DFT results

formula; space group; functional; formation enthalpy [eV per atom]
Co5FeW3Ti3CaNa2As9; P31m, No. 157; r2SCAN; -0.54
V3Mg8YbO12; P-3m1, No. 164; r2SCAN+U; -2.81
TaInO3; R-3, No. 148; r2SCANh; -2.43
MnCu3; I4/mmm; r2SCAN; -0.02
WSc2B6; R-3m, No. 166; r2SCAN; -0.86
MoNaO2; P-1, No. 2; r2SCAN; -1.95
AgIrLi2; Fm-3m, No. 225; r2SCAN; 0.10
Au6SnGe3Si6P12; R3m; r2SCAN; -0.16
ZnGe2B12; Pnma, No. 62; r2SCAN+rVV10; 0.01
SnIF; P4/nmm, No. 129; MS2; -1.34
Sn2BaLi2Te4; R-3m, No. 166; r2SCAN+rVV10; -0.92
Al4B6O15; R3; r2SCAN; -2.88
AlSbB2O6; R-3, No. 148; rev-vdW-DF2; -2.38
Nb3V3O8; P21; r2SCAN+U; -2.47
CdAl4As4S; R3m; r2SCAN; -0.68
Fe8K5Te10; I4/m, No. 87; r2SCAN; -0.55
InNaSb4; F222, No. 22; r2SCAN+rVV10; -0.18
BiScO4; Cmmm; r2SCAN; -2.14
NaRaH3; Imma; r2SCAN; -0.44
HfRu2Si; Fm-3m, No. 225; r2SCAN; -0.84
CrMnBiO5; Pbam, No. 55; r2SCAN+U; -1.86
Ti2KCs5O7; P21, No. 4; r2SCAN; -2.40
Al3CuOs; P3m1, No. 156; r2SCAN; -0.37
Nb3V5O20; P4/n; r2SCAN+U; -2.57